Simulation summary

With r2SCAN ΔSCF on r2SCAN+rVV10 geometries, we obtain for a surface O atom (bonded to Hf, and to Co of the adsorbate; accepting an H bond from O; 0.1 Å below the adsorbate-free surface's top heavy atom) beside the adsorbed product of the step O-H* + CoCp2 → O-Co(C5H5)* + CpH on hydroxylated monoclinic HfO2(-111) surface (2.3 terminal OH/nm², 2.3 bridging OH/nm²) (coverage 0.76 per nm²) (remark: its lab check passed, but had no case like this; the product may have lower forms; less sure, as electrons probably drifted into a level that the hole pulls down) an EB(O 1s) (adsorbate-free surface E_vac = 0, calibrated to one experimental line) of 534.06 eV, an oxygen 1s core-electron binding energy shift (ΔCEBE) from the same level in the substrate of -1.14 eV and a final-state contribution to the O 1s core-level shift relative to the substrate peak of -0.22 eV. Calculations on a surface O atom (bonded to 2 Al, and to Zr of the adsorbate; level with the adsorbate-free surface's top heavy atom; one of 3 alike) beside the adsorbed product of the step O-H* + (O)2ZrCl2* → (O)3ZrCl* + HCl (earlier: ZrCl4 binds at O-H and loses Cl as HCl, then the grafted group loses Cl as HCl to another O-H) on hydroxylated α-Al2O3(0001) slab carrying 15.3 bridging OH groups per square nanometer of surface (coverage 0.73 per nm²) with PBEsol ΔSCF on r2SCAN+rVV10 geometries (remark: its lab check passed, but had no case like this; the product may have lower forms) yield an EB(O 1s) (adsorbate-free surface E_vac = 0, calibrated to one experimental line) of 534.39 eV and an oxygen 1s core-electron binding energy shift (ΔCEBE) from the same level in the substrate of 0.05 eV.